HSE06 hybrid DFT gives a Ta_Si center in 4H-silicon carbide (4H polytype, charge -1, spin 1, on the quasi-cubic site of Si, about C3v symmetry, nucleus: Si with 4 C at 1.88 to 1.90 Å, 4.54 Å from the atom with the most spin, mean of 3 alike) (remark: the isotropic part lacks core polarization) a principal ²⁹Si hyperfine value (smallest in size) of -3.31 MHz, a principal ²⁹Si hyperfine value (middle in size) of -3.36 MHz and a principal ²⁹Si hyperfine value (largest in size) of -3.64 MHz.

HSE06 hybrid DFT predicts that interstitial Cu in diamond cubic Si [Fd-3m] (charge 0, spin 1/2, about Td symmetry, nucleus: Si with 4 Si at 2.36 to 2.39 Å and 1 Cu at 2.71 Å, 2.71 Å from the atom with the most spin, mean of 6 alike) (remark: probably depends on the cell's size; the isotropic part lacks core polarization) has a principal ²⁹Si hyperfine value (smallest in size) of -21.0 MHz, a principal ²⁹Si hyperfine value (middle in size) of -21.5 MHz and a principal ²⁹Si hyperfine value (largest in size) of -22.1 MHz.

HSE06 hybrid DFT gives the (Ga_Si + Sn_Si) complex in alpha-quartz silica (charge 0, spin 1/2, about C1 symmetry, nucleus: Si with 4 O at 1.59 to 1.62 Å, 3.34 Å from the atom with the most spin) (remark: the isotropic part lacks core polarization) a principal ²⁹Si hyperfine value (smallest in size) of 0.09 MHz, a principal ²⁹Si hyperfine value (middle in size) of 1.22 MHz and a principal ²⁹Si hyperfine value (largest in size) of 1.32 MHz.